Simulation summary

| Compound | Symmetry | Case | Theory | Remark | Result |
|---|---|---|---|---|---|
| hydroxylated monoclinic HfO2(-111) surface (2.3 terminal OH/nm², 2.3 bridging OH/nm²) | - | Cl atom (bonded to Hf of the surface; accepting an H bond from O) of reacted SiMe3Cl (split into C3H9Si (on O) and Cl (on Hf)), coverage 0.76 per nm² | r2SCAN+rVV10 | other products may be lower | Cl–Hf(surf) bond length 2.52 Å; acceptor···H separation in the H bond accepted from O–H 2.26 Å; height h above the top non-H atom of the adsorbate-free slab 0.5 Å |
| the gas-phase reaction In(OSiMe3)3 → In(OSiMe3)2 + OSiMe3 | - | - | a collision-limit estimate on ωB97M(2)//PBE0-D3(BJ) | not checked against measurements | maximum possible log10 k∞ at 200 °C, k∞ in s⁻¹ -20.7; maximum possible log10 k∞ at 300 °C, k∞ in s⁻¹ -13.4; maximum possible log10 k∞ at 400 °C, k∞ in s⁻¹ -8.3 |
| Sr-site-substituted SrTiO3 in the perovskite structure (1 Ba per 4 f.u.) | - | (111) film clamped to the lattice of SrRuO3, space group Pm, pseudocubic axes a ≤ b ≤ c | DFT (LDA) | not checked against measurements; functionals disagree on how polar it is; for one orientation of the dopants; its symmetry isn't settled; omits the quantum motion that keeps real SrTiO3 non-polar; includes local shifts around the defects | site-averaged Ti polar displacement δa 0.006 Å; polar displacement parallel to b averaged over titanium sites 0.031 Å; average polar displacement of Ti along c 0.031 Å |
| the bcc Mo(110) / MnP-type PdSi(010) junction | - | listed from the bottom up, matched at 15:3 surface cells, strained by up to 2.6%, each crystal's close-packed rows turned from the last one's by 2° | LAK + Landauer transport | the same calculation in r2SCAN missed its lab check on sharp joins of pure metals; an idealized interface; may not be converged | resistance-area product 2.65 fΩ m²; mean reflection coefficient for electrons arriving from the bottom Mo layer 78.4 %; averaged electron reflection probability from the overlying PdSi side 51.6 %; Landauer–Büttiker conductance per unit area 0.2448 ×10¹⁵ S/m² |
| Si dangling-bond defect of the Si_2O≡Si type near the interface of HfSiO4 on Si(001) | - | 0.6 Å into the Si from interface 2, the lower (001) face of Si against HfSiO4, total charge 0, reaction: Si• + HF → Si-F + H | LC-ωPBE + transition-state theory with a kT/h prefactor | one path at one site in one model; the released atom ends up bonded, not free; an end point may not be fully relaxed; more than one step, with one saddle converged; not checked against measurements | log10 of the reverse-reaction rate per second with zero-point vibrational energy correction, 125 °C -14.9; log10 of the reverse-reaction rate per second with zero-point vibrational energy correction, 400 °C -3.3 |
| V3Zn2N | P4132 | r2SCAN structure | HSE06 + Boltzmann transport with a constant mean free path | not checked against measurements; this method found a gap on its coarse mesh, which may be false | transverse orbital magnetoresistance Δρ/ρ at Bλ = 100 T nm (averaged over three axes) 5.0 %; transverse orbital magnetoresistance Δρ/ρ at Bλ = 1000 T nm (averaged over three axes) 140 %; relative resistivity change from orbital motion in a longitudinal magnetic field, averaged over three axes at Bℓ = 100 T nm 3.3 %; relative resistivity change from orbital motion in a longitudinal magnetic field, averaged over three axes at Bℓ = 1000 T nm 54 % |
| loss of H⁻ from SiH2FI on gas-phase electron attachment to leave neutral SiHFI | - | - | B2GP-PLYP-D3(BJ)//ωB97X-D3(BJ) | not checked against measurements | reaction threshold energy from thermochemistry at 0 K 3.27 eV |
| gas-phase reaction e + WCl6 → WCl5 + Cl⁺ + 2e | - | - | ωB97M-V//ωB97X-D3(BJ) | not checked against measurements | reaction threshold energy from thermochemistry at 0 K 14.85 eV |
| CaSi | Cmcm, #63 | Ca_Si–V_Si defect complex | DFT (r2SCAN) | not checked against measurements; uses lower magnetic states in which it wasn't relaxed | association energy for Si vacancy and Ca on Si's site (> 0 is attractive) 1.12 eV |
| Si(111), with one H on each top Si atom | - | etch step (*Si)GeH2Cl → *SiH + GeHCl(g) (GeHCl leaving), 1.15 nm² cell | rev-vdW-DF2//r2SCAN+rVV10 | r2SCAN+rVV10 missed its lab check on barriers; a lower path may exist; the products lie above the transition state; the saddle covers only part of the step | forward barrier height ΔE‡ 1.33 eV; maximum energy increase from any state to any later state along the reaction path, counting desorption 1.44 eV |
| HfSiO4 | I41/amd | La on Hf's site, charge -1, atom: O with 1 Si at 1.60 Å, 1 Hf at 2.14 Å and 1 La at 2.31 Å, 2.3 Å from the defect | r2SCAN ΔSCF | such values missed their lab check | O 1s core-level shift relative to the perfect crystal -0.72 eV; O 1s BE shift due to initial-state effects, relative to the perfect lattice -0.79 eV; final-state contribution to the O 1s core-level shift relative to the perfect crystal 0.07 eV |
| Ti-doped m-HfO2 (P21/c), 6.25 cat% Ti | - | clamped to the polar phase's (001) plane at -3% biaxial strain, in its own lowest orientation, one quasi-random Hf30Ti2O64 cell | r2SCAN+rVV10 | - | average Born effective charge of Ti 5.15 e; average Born effective charge of Hf 5.18 e; average Born effective charge of O -2.59 e |
| polar orthorhombic (Pca21) Hf0.5Zr0.5O2 with Be on 9.38% of the cation sites and compensating vacancies on 4.69% of the O sites | - | stress-free, one quasi-random Zr15Hf14Be3O61 cell, single domain, axis 1 the long one and 3 along the polarization as counted from fluorite | hybrid DFT (HSE06) | not checked against measurements | stress-form piezoelectric constant (e33) -0.65 C m⁻²; stress-form piezoelectric constant (e31) -1.23 C m⁻²; stress-form piezoelectric constant (e32) -0.97 C m⁻²; stress-form piezoelectric constant (e15) -0.08 C m⁻²; stress-form piezoelectric constant (e24) 0.35 C m⁻² |
| gas-phase reaction Rh(allyl)(C2H4)2 → Rh(C2H4)2 + allyl | - | - | PBE0-D3(BJ) | not checked against measurements | BDE at 298 K 249.0 kJ/mol; ΔS_rxn at 298 K and 1 bar 189 J/(mol K) |
| one Zr atom on free-standing monolayer 1T-PtSe2 with one Se vacancy in the upper face | - | - | HSE06+rVV10 on r2SCAN+rVV10 geometries | not checked against measurements; may not be converged; assumes that the spin changes freely; leaving the opening costs more | Ea for penetration of the sheet from above, from the landing site 3.82 eV; energy barrier for penetration through the sheet from below, measured from the landing site 0.25 eV |
| gas-phase dissociation ZnMe(OH)⁺ → ZnMe⁺ + OH | - | - | ωB97M-V//ωB97X-D3(BJ) | not checked against measurements | dissociation energy (T = 0 K) 1.47 eV |